K5AuI4 in I4/mmm was studied in LDA, where its G_VRH equals 6.87 GPa, its aggregate Young's modulus Y (VRH) equals 18.23 GPa, its elastic stiffness coefficient c11 equals 27.06 GPa, its elastic stiffness coefficient c12 equals 21.72 GPa and its elastic stiffness coefficient c13 equals 3.76 GPa.
Ir₂Cu₂Ag in C2/m was studied in PET-OMat-S (machine-learned potential), where its G_VRH equals 76.99 GPa, its aggregate Young's modulus Y (VRH) equals 201.9 GPa, its VRH Poisson's ratio equals 0.311, its polycrystalline longitudinal elastic wave velocity vl equals 4.407 km/s, its aggregate shear-wave velocity VS equals 2.307 km/s and its Debye temperature derived from elastic moduli equals 317.1 K.